Computed values

monoclinic gallia, C replacing O neighboring Ge replacing Ga, C1-symmetric configuration at the O (CN 3) and Ga (CN 4) positions, charge 0
functional: PBEsol at r2SCAN's lattice
C-Ge bond distance at the defect site: 1.833 angstrom